Simulation summary

Within r²SCAN ΔSCF on r²SCAN+rVV10 geometries, an O atom (in CHO2; bonded to C; accepting an H bond from O) of reacted HCOOH (split into CHO2 (on Al) and H (on O)) on OH-terminated amorphous Al2O3 (7.2 OH nm⁻²) (coverage 0.90 × 10¹⁴ cm⁻²) (remark: not checked against measurements; one small patch, and a learned potential made the glass; the surface is metastable, as it has a lower form; other products may be lower) is found to have a chemical shift ΔE_b of the oxygen 1s binding energy relative to oxygen bonded to carbon in HCOOH vapour of -1.28 eV, an initial-state contribution to the O 1s core-level shift relative to O bonded to C in gas-phase HCOOH of 0.07 eV and an O 1s BE shift due to final-state effects, referenced to O bound to C in HCOOH vapor of -1.35 eV.
An O atom (bonded to 3 Hf at 2.00 to 2.10 Å; 5.9 Å into the amorphous HfO2 from the interface) in a stack of HfO2 on In-terminated InAs(001) was studied in r²SCAN ΔSCF on HSE06 geometries (remark: atoms' shifts narrowly missed their lab check; one small model of the interface), where its E_B − ⟨E_B⟩ for O 1s (average taken inside the amorphous HfO2) equals 0.20 eV.
Within RPBE ΔSCF on r²SCAN+rVV10 geometries, an O atom (bonded to C, and to 2 W of the surface) of intact adsorbed EtCOOH on pristine tungsten (110) substrate (coverage 0.88 × 10¹⁴ cm⁻²) (remark: not checked against measurements) is found to have a core-level O 1s binding-energy shift (relative to O bonded to C in gaseous EtCOOH, after adding the adsorbate-free surface's work function) of -1.67 eV.
An O atom (neighbours Ga at 1.86 Å (which has 4 O), Ga at 1.91 Å (5 O), Ga at 1.98 Å (4 O); 2.23 Å from the defect) at an O vacancy holding one H (charge +1; as H on metal; the missing O was bonded to 3 Ga; nearest metals Ga at 1.8 Å, Ga at 2.0 Å, Ga at 2.3 Å, Zn at 3.2 Å and Ga at 3.3 Å) in amorphous gallium-zinc oxide (2:1 Ga:Zn) was studied in LAK ΔSCF on r²SCAN geometries (remark: not checked against measurements; a learned potential made the glass; without the cell's charged background, about 0.2 eV higher per unit of positive charge), where its oxygen 1s core-level binding energy minus its mean value in the film without defects equals 0.63 eV.
Within LAK ΔSCF on r²SCAN geometries, an O atom (neighbours Zn at 1.99 Å (which has 4 O), In at 2.13 Å (6 O), In at 2.21 Å (5 O), In at 2.31 Å (6 O)) in amorphous oxide with a metal composition of In:Ga:Zn = 5:1:3 (pristine, quenched model 2) (remark: not checked against measurements; a learned potential made the glass) is found to have an oxygen 1s core-level binding energy minus its mean value in the film without defects of -0.28 eV.
Within PBEsol ΔSCF on HSE06 geometries, the mean line of the regular O atoms inside the amorphous Al2O3 in a stack of amorphous Al2O3 on bixbyite In2O3(001) (remark: one small model of the interface; includes this model's interface dipole) is found to have a core-level O 1s binding-energy shift (relative to the mean line inside the bixbyite In2O3) of 1.05 eV.
Within r²SCAN ΔSCF, an O atom (neighbours Ga at 1.85 Å (which has 4 O), Ga at 1.88 Å (3 O), Zn at 2.18 Å (5 O); 2.71 Å from the defect) at an O vacancy (charge 0; the missing O was bonded to 3 Ga; nearest metals Ga at 1.5 Å, Ga at 1.9 Å, Ga at 2.5 Å, Ga at 3.1 Å and Ga at 3.5 Å) in amorphous gallium-zinc oxide (5:1 Ga:Zn) (remark: not checked against measurements; a learned potential made the glass) is found to have an oxygen 1s core-level binding energy minus its mean value in the film without defects of -0.39 eV.
Within PBEsol ΔSCF on r²SCAN+rVV10 geometries, an O atom (in ClMoO2; bonded to Mo, and to In of the surface; one of 2 alike) of the adsorbed product of the step MoO2Cl2 → MoO2Cl* + Cl* on bare bixbyite In2O3(111) (coverage 0.56 per nm²) (remark: not checked against measurements; the product may have lower forms) is found to have a chemical shift ΔE_b of the oxygen 1s binding energy relative to oxygen bonded to molybdenum in MoO2Cl2 vapour of -1.94 eV.